Calculated properties

HISS gives N on O's site with added F near the interface of amorphous SiO2 on amorphous InGaZnO4 (3.0 Å into the amorphous InGaZnO4 from interface 1) (remark: one site in one model; shallow levels aren't counted; includes a wider rearrangement of the stack; its depth differs with its charge) a stable defect charge at E_F − E_V = 0, with E_V that of a-InGaZnO4 of 6 e and a stable charge state at the CBM of amorphous InGaZnO4 of -2 e.